Task: estimate the PET-OMAD-S (machine-learned potential) result for a (10-10)-oriented surface of PtZnSn2 (space group P-3m1, #164) (d_slab = 11.4 Å).
Answer: surface energy γ 0.83 J/m2

Task: estimate the revPBE result for a (001)-oriented surface of rock-salt stannous telluride (d_slab = 18.9 Å) (remark: doubtful: it includes the strain energy of another functional's geometry).
Answer: surface energy γ 0.07 J/m2

Q: What does PET-OMAD-S+D3(BJ) (machine-learned potential) give for a neutral O monovacancy (VO) in montroydite (mercury monoxide) (mercury-rich, 32 atoms/cell)?
A: The energy of formation is 0.60 eV.

Q: What does DFT (LDA) give for ordered Ga0.4Al0.6 (space group Immm, #71)?
A: The average DOS within approximately ±0.2 eV of the Fermi level is 0.394 states/eV per atom.

Task: estimate the SevenNet-0 (machine-learned potential) result for a (11-20)-oriented surface of TiNbN2 (space group P-6m2, #187) (d_slab = 8.7 Å).
Answer: surface energy γ 2.39 J/m2

Q: What does DFT-PBE give for YScGeSiO7 (space group P1, #1)?
A: The formation energy from the elements is -2.89 eV per atom.

Q: What does PBE+D3(BJ) give for a (11-20)-oriented surface of ordered In0.5Ga0.5N (space group P3m1, #156) (d_slab = 8.4 Å)?
A: The valence band maximum below the vacuum level is 5.39 eV.

Q: What does PBE0 give for a (010)-oriented surface of TiGeO4 (space group Cmmm, #65) (d_slab = 6.4 Å)?
A: The calculated E_gap is 4.23 eV.